Calculated properties

Crystal & Space group & System & Theory & Remark & Result & experimental value \\
\hline
GeS & - & neutral S vacancy in a sheet, simulation box of 32 atoms & DFT (PBEsol) & - & computed widest gap in the density of states around E$_{F}$ 0.978 eV; computed highest occupied to lowest unoccupied eigenvalue gap 0.978 eV & - \\
ZrO2 & - & (100) film, about 9 Å thick, with Hf for the outermost Zr & BLYP & - & computed band gap 2.86 eV & - \\
fluorite-type CoSi$_{2}$ & - & Sn-on-Si substitution, 1 out of 16 & DFT-LDA & - & substitution energy E$_{sub}$ 1.77 eV & - \\
ordered Ga$_{0.8}$Al$_{0.2}$As & Cm & (11$\bar{2}$0) facet, 8.1 Å thick layer & HSE06@PBE & - & ionization energy 5.40 eV & - \\
GaScAl2O6 & P21/c & - & MACE-MPA-0 (machine-learned potential) & - & atomic volume 10.1 Å³/atom & - \\
WC-type TaC & P-6m2 & (11-20) surface, 4.5 Å film & PET-MAD-S 1.6 (machine-learned potential) & - & γ$_{surf}$ 2.97 J m-2 & TaC (phase not stated): mean surface energy 1.29 J/m² (1373 K) \\
GeSiO4 & Cmmm & (010) surface, 12.3 Å film & DFT (PBEsol) & - & computed minimum direct band gap 2.389 eV & - \\
Sb$_{2}$SeTe$_{2}$ & R3m & nanosheet, 2 ML & PBE+D3 & doubtful & ionization energy 4.40 eV & - \\
ordered In$_{0.4}$Ga$_{0.4}$Al$_{0.2}$P & R3m & (11$\bar{2}$0) facet, 4.0 Å thick layer & r2SCAN meta-GGA & - & ionization energy 5.87 eV & - \\
CdZn4Se5 & Cm & - & DFT (PBEsol) & - & unit-cell edge length a 6.984 Å; b lattice parameter 4.042 Å; lattice constant c 16.74 Å; density ρ 5.454 g/cc; average nearest-neighbor distance ⟨d$_{NN}$⟩ 2.451 Å; mean bond length at the Cd site for 4-fold coordination 2.587 Å & - \\
ordered Hf$_{0.5}$Zr$_{0.5}$O$_{2}$ & P2$_{1}$/m & neutral O vacancy (site 2 of 4), simulation box of 24 atoms & HSE06@PBE & - & computed widest gap in the density of states around E$_{F}$ 3.426 eV; computed highest occupied to lowest unoccupied eigenvalue gap 2.115 eV & - \\
Fe-Ru compound FeRu & P4/mmm & (110) facet, 9.1 Å thick layer & DFT (PBE) & doubtful & WF 4.56 eV & - \\